Calculated properties

dried non-crystalline SiO<sub>2</sub> with strained, surface-exposed Si and free OH at an areal density of 1.4 nm⁻², C atom (bonded to H, O and 2 C) of intact adsorbed AlMe2(OiPr), coverage = 0.69/nm2 | PBEsol ΔSCF on r²SCAN+rVV10 geometries (remark: not checked against measurements; one small patch, and a learned potential made the glass; the surface is metastable, as it has a lower form; at best metastable, as a reacted form is lower) | chemical shift of the C 1s binding energy against C with H, O and 2 C neighbours in a free dimethylaluminium isopropoxide (DMAI) molecule 0.79 eV